First-principles data

an O vacancy near the interface of amorphous HfO2 on amorphous InGa3Zn2O8, 0.1 Å into the amorphous HfO2 from interface 2, at a site bonded to 2 Hf + 1 In + 1 Zn; DFT-r2SCAN (remark: one site in one model; one charge is only metastable; not converged with the cell's size; the same calculation in HSE06 missed its lab check); (+1/0) charge transition level above the a-InGa<sub>3</sub>Zn<sub>2</sub>O<sub>8</sub> VBM: 1.73 eV
oxygen-vacancy–nitrogen complex near the interface of an amorphous Al<sub>2</sub>O<sub>3</sub> film on amorphous InGa<sub>3</sub>Zn<sub>2</sub>O<sub>8</sub>, 0.7 Å into the amorphous Al2O3 from interface 1; TASK (remark: one site in one model; the glass itself may hold the carrier; includes a wider rearrangement of the stack; the same calculation in HSE06 missed its lab check); (+1/0) charge transition level above the a-InGa<sub>3</sub>Zn<sub>2</sub>O<sub>8</sub> VBM: 0.77 eV